formula & symmetry & method & volume that the moments add [%] & magnetic deformation [%] \\
\hline
Fe$_5$Al$_4$Si (iron aluminum silicide) & P4/mmm, No. 123 & r2SCAN meta-GGA & 7.85 & 5.47 \\